DFT results

monoclinic HfO<sub>2</sub> (space group P2<sub>1</sub>/c), defect pair of Ba at the Hf position and F at the O position, on the O site with 3 Hf neighbours at a mean 2.08 Å, net spin 1 μB at charge +2 and 0 μB at charge +1 / HSE06 (remark: the host also self-traps holes; from an extrapolated curve; such barriers missed their lab check, and real ones can be far lower) / classical barrier for hole capture at charge state +1 (configuration-coordinate diagram) 0.09 eV / hole capture barrier from Marcus theory (initial charge state +1) 0.11 eV